Ag2Ni3Sn2 in Cm, (010) surface plane, 4.0 Å thick film by DFT-r2SCAN => mean distance to the closest neighbouring atom 2.451 Å, film thickness measured between the outermost atomic centers 2.799 Å, separation of the closest pair of atoms 2.329 Å
grattarolaite (Fe3PO7), neutral vacant Fe site, 33-atom supercell by DFT-PBE (remark: not the ground state) => total magnetic moment per cell 37.01 Bohr magnetons, largest single-site spin moment (m_max) 3.942 Bohr magnetons
CoNiSi4 in P4/mmm, neutral vacant Co site, 24-atom supercell, referenced to the pure elements by DFT-PBE => ΔE_f 3.00 eV
Al2GaPAs2 in Imm2, (100) surface, 9.9 Å film by DFT-PBE (remark: doubtful: it includes the strain energy of another functional's geometry) => specific surface energy 0.72 J/m^2
Pb2ZrTiO6 in Pmm2, neutral vacant O site (next to 1 Zr), 30-atom supercell, referenced to the pure elements by DFT-PBE (remark: doubtful: it includes the strain energy of another functional's geometry) => ΔE_f 4.92 eV
In2GaScAl2N6 in Cm by DFT (LDA) (remark: doubtful: it includes the strain energy of another functional's geometry) => mixing energy relative to In2GaAl3N6 and In2GaSc3N6 in the P31m structure -7.667 meV per atom
B20 NiSi in P213, neutral vacant Si site, silicon-rich, 32 atoms/cell by SevenNet-l3i5 (machine-learned potential) => ΔE_f -0.53 eV
BN in P-6m2, neutral interstitial N, boron-rich, 48 atoms/cell by PET-OMat-S (machine-learned potential) (remark: doubtful: it includes the strain energy of another functional's geometry) => ΔE_f 6.51 eV
WSSe in P-3m1 by PBE+D3(BJ) => E_f -0.74 eV/atom
MoGeO4 in Cmmm by SevenNet-0 (machine-learned potential) (remark: not the ground state; doubtful: it relaxed to a cell whose proportions differ from the given one's by over 8%) => shear modulus (VRH average) 62.79 GPa, E_Hill 170.8 GPa, Poisson's ratio (Hill) 0.360, v_L (polycrystal) 6.988 km s⁻¹, aggregate shear-wave velocity V_S 3.267 km s⁻¹, Θ_D (elastic) 493.2 K
ZrOSe in P213, (001) surface plane, 8.7 Å thick film by DFT-PBEsol => calculated energy band gap 1.42 eV
SrPbHf2Si6O18 in P312 by SevenNet-0 (machine-learned potential) => E_f -2.94 eV/atom
Ta2Si in I4/mcm, (101) surface plane, 7.9 Å thick film by DFT-r2SCAN => electronic density of states near the Fermi level (within about 0.2 eV) 0.730 states/eV per atom
L10 FePt, (110) surface plane, 7.6 Å thick film by DFT-PBEsol => electronic density of states near the Fermi level (within about 0.2 eV) 1.111 states/eV per atom, largest single-site spin moment (m_max) 3.064 Bohr magnetons
Hf2TiCo3Ge2Si in Pm by MACE-MPA-0 (machine-learned potential) => bulk modulus B_0 174 GPa
AlTaO4 in C2/m, (100) surface plane, 11.6 Å thick film by HSE06@PBE => calculated energy band gap 5.89 eV
Mo2SSeTe2 in P3m1, neutral S on the Se site, 24-atom supercell, referenced to the pure elements by rev-vdW-DF2 => ΔE_f -0.48 eV
Y2Si2O7, film with its surfaces parallel to the (110) planes, ~11 Å thick by WC => ionization energy 6.32 eV
CaPd5 in P6/mmm by DFT-PBE => electronic density of states near the Fermi level (within about 0.4 eV) 0.860 states/eV per atom
HfTaNbC3 in Imm2 by r2SCAN+D3(BJ) => E_f -0.89 eV/atom
Hf12AsS20Se3 in R3 by r2SCAN+D3(BJ) => lattice parameter along the a axis 12.66 Å, cell parameter along the c axis 17.66 Å
Ga6Se3Te2S, ultrathin sheet by MACE-MPA-0+D3(BJ) (machine-learned potential) => E_f -0.45 eV/atom
B20 CoSi in P213, (001) surface plane, 11.0 Å thick film by DFT-PBEsol => workfunction 4.58 eV [observed: CoSi (P213): work function 4.87 eV (polycrystal)]
TiGeO4 in C2/c by PBE0 => calculated largest energy gap near the Fermi level 5.057 eV, calculated HOMO-LUMO gap 5.057 eV
Ga2NAs in P3m1, (11-20) surface, 5.4 Å film by DFT-PBEsol => specific surface energy 0.41 J/m^2
Zn6S4SeTe in P3m1, neutral vacant S site (site 1 of 4), 36-atom supercell by HSE06@PBE => calculated largest energy gap near the Fermi level 1.052 eV, calculated HOMO-LUMO gap 1.052 eV
Ge5Si2C in P3m1 by DFT-r2SCAN (remark: doubtful: it includes the strain energy of another functional's geometry) => E_f 0.35 eV/atom
C54 TiGe2 in Fddd, (001) surface, 6.6 Å film by DFT-PBE => workfunction 3.97 eV
TiTaC in Imma, (110) surface plane, 6.5 Å thick film by DFT-PBEsol => electronic density of states near the Fermi level (within about 0.2 eV) 0.643 states/eV per atom
GaAl in Aem2, (100) surface plane, 9.1 Å thick film by DFT-PBEsol (remark: doubtful: it includes the strain energy of another functional's geometry) => specific surface energy 0.75 J/m^2
Bi3SbSe2Te4 in Cm, neutral Se vacancy (site 2 of 2), 30-atom cell by r2SCAN+D3(BJ) => mean radial displacement of the defect's first coordination shell (positive outward) -0.125 Å, displacement d_max of the most displaced host atom 0.156 Å
CdI2-type TiTe2, ultrathin sheet, number of layers: 3 by rev-vdW-DF2 => cleavage energy 0.44 J/m^2